First-principles data

## a single In adatom at an A step (with a square microfacet) of Rh(111)
transition-state theory on PBEsol results
remark: the same calculation in r2SCAN+rVV10 missed its lab check on barriers; only a scale, as the barrier is under 3 kT
terrace site-to-site jump frequency per path at 100 °C: 9.5e+10 s⁻¹
terrace site-to-site jump frequency per path at 250 °C: 2e+11 s⁻¹
terrace site-to-site jump frequency per path at 400 °C: 3e+11 s⁻¹